Sn3BiTe4 (R-3m, No. 166) was studied in SOGGA, where its N(E) within ~0.2 eV of EF equals 0.554 states/eV per atom.

HfTl2Ga (Fmmm, No. 69) was studied in HSE12s, where its N(E) within ~0.4 eV of EF equals 0.314 states/eV per atom.

the (0 1 0) BaAuBiSe3 surface (P21/m, No. 11) (4.2 Å film) was studied in HSE06 (remark: doubtful: the cells may differ in a second way, such as a distortion that only some of them made, so their differences needn't come from the stated change), where its calculated energy band gap equals 2.11 eV.

The (001) surface of TlAt (Fm-3m) (14.0 Å film) was studied in r²SCAN, where its electron affinity χ equals 2.98 eV.

Within PBEsol, AuCuSi (F-43m) is found to have a lowest q = 0 optical phonon frequency ν_opt (minus sign if imaginary) of 131.1 cm⁻¹.

Within HSEsol+SOC, the (010) surface of Pb2Cd2S3Te (Cm) (10.2 Å film) (remark: doubtful: the cells may differ in a second way, such as a distortion that only some of them made, so their differences needn't come from the stated change) is found to have a calculated lowest direct bandgap of 1.480 eV.

VTe2 (R3m, No. 160) was studied in r2SCAN+D3(BJ), where its ΔHf equals -0.40 eV/atom.

Within HSE06, a neutral missing N atom (site 2 of 4) in Zr2MoN3 (C2/m, No. 12) (36-atom cell, from the pure elements) (remark: doubtful: it includes the strain energy of another functional's geometry) is found to have an energy of formation of 2.62 eV.

the (1 1 0) Cs2KCrBr6 surface (Fm-3m, No. 225) (11.8 Å film) was studied in HSE12, where its ionization energy equals 6.89 eV.

Within HSE06, ordered GaAs0.75Sb0.25 (Cm, No. 8) is found to have a calculated maximum gap around the Fermi energy of 0.313 eV and a calculated energy separation between the highest filled and lowest empty states of 0.313 eV. As measured, GaAs0.75Sb0.25 (alloy, F-43m) has a band gap of 1.08 eV (film, 300 K, photoemission).

Within r²SCAN, a neutral missing Sn atom (site 1 of 2) in La9Co2Sn3 (P-3m1, No. 164) (28-atom cell) is found to have a mean outward NN displacement Δr around the defect of 0.098 angstrom and a maximum host-atom displacement Δr_max of 0.196 angstrom.

A F-on-N substitution (site 1 of 3) in Ti4CrC2N3 (R3m, No. 160) (1 in 12) was studied in r²SCAN, where its a equals 3.030 angstrom, its cell parameter along the c axis equals 36.67 angstrom, its average distance from the impurity site to the 6 nearest atoms equals 2.261 angstrom and its atomic volume change ΔΩ/Ω0 equals 0.967 %.

Nb5V3Pd (Imm2, No. 44) was studied in MACE-MPA-0 (machine-learned potential), where its cell volume per atom equals 16.3 Å³ per atom.

Within HSE06, a neutral missing Y atom (next to 8 Ni and 6 Y) in Y3Ni2Zn (P4/mmm, No. 123) (24-atom cell, from the pure elements) (remark: doubtful: it includes the strain energy of another functional's geometry) is found to have an energy of formation of 2.15 eV.

Within HSE06, Pb2Cd2SnSe5 (C2/m, No. 12) is found to have a calculated maximum gap around the Fermi energy of 0.835 eV and a calculated energy separation between the highest filled and lowest empty states of 0.835 eV.

the (11-20) La4Zn3Ga surface (R-3m, No. 166) (13.1 Å film) was studied in PBEsol (remark: doubtful: the cell's symmetry or starting geometry may have kept it from a lower structure), where its WF equals 3.12 eV.

Sc2PtPdGa4 (Amm2, No. 38) was studied in PET-OMAD-S (machine-learned potential) (remark: without LO-TO splitting), where its highest phonon wavenumber at q = 0 (without LO–TO splitting) equals 235 cm⁻¹.

TaNbNi2Si2 (Pmn21) was studied in HISS, where its cell volume per atom equals 13.1 Å³ per atom.

A neutral missing Al atom (site 1 of 4) in ordered In0.375Ga0.125Al0.5As (Pm, No. 6) (32-atom cell) was studied in PBEsol+D3(BJ), where its maximum atom-resolved spin moment equals 0.183 Bohr magnetons.

LaFeSi3 (I4mm, No. 107) was studied in HSE06 (remark: doubtful: it includes the strain energy of another functional's geometry), where its ΔHf equals -0.32 eV/atom.

Within PBEsol, a (001) surface slab of Ge3Te4 (about 12 Å thick, with S for the outermost Te) is found to have a WF of 5.20 eV.

Within HSE06, a Se-on-O substitution in MgHOF (Pnma, No. 62) (1 in 8) (remark: doubtful: it includes the strain energy of another functional's geometry) is found to have an energy of substitution of 5.03 eV.

the (11-20) Pb2SnS2Se surface (P-3m1, No. 164) (8.4 Å film) was studied in PBEsol, where its surface energy equals 0.31 J/m^2.

Within PET-MAD-S 1.6+D3(BJ) (machine-learned potential), the (100) surface of HgZn4Te5 (I-4m2) (8.7 Å film) is found to have a surface energy of 0.44 J/m^2.

Within HSE06, the (1 1 0) YMoN3 surface (Pmc21, No. 26) (12.1 Å film) is found to have an ionization energy of 6.63 eV.

Co substituting for Rh in SrRhAuGa2 (Cmme) (1 in 6) was studied in MACE-MPA-0 (machine-learned potential), where its energy of substitution equals 1.25 eV.

A Te-on-As substitution in ordered Ga0.875Al0.125P0.75As0.25 (Cmm2, No. 35) (1 in 4) was studied in PBEsol, where its energy of substitution equals 1.20 eV.

As substituting for Se (site 2 of 3) in Cs2P2MnSe6 (P21/c) (8.33% As) was studied in r2SCAN+rVV10, where its total magnetic moment per cell equals 9 Bohr magnetons and its maximum atom-resolved spin moment equals 4.552 Bohr magnetons.

Within LDA, Co2WSiGe (Cmcm) is found to have a N(E) within ~0.4 eV of EF of 0.775 states/eV per atom and an alloy formation enthalpy from the I4/mmm parent compounds Co2WSi2 and Co2WGe2 of 9.366 meV/atom.

A neutral Se vacancy (site 2 of 3) in Cd2HgSe3 (P21) (24-atom cell, from the pure elements) was studied in HSE06 (remark: doubtful: it includes the strain energy of another functional's geometry), where its energy of formation equals 1.97 eV.

the (11-20) Rb2NaIrCl6 surface (P-3m1, No. 164) (10.5 Å film) was studied in BLYP, where its electron affinity χ equals 3.22 eV.

The (001) surface of PdAgF4 (P21/c) (8.4 Å film) was studied in r2SCAN+SOC (remark: doubtful: it includes the strain energy of another functional's geometry), where its surface energy equals 0.39 J/m^2.